Pd8Pt2NbTa [C2/m]
functional: AM05
remark: doubtful: it includes the strain energy of another functional's geometry
energy of mixing from NbPtPd4 and TaPtPd4 in the Cmmm structure: 0.063 meV/atom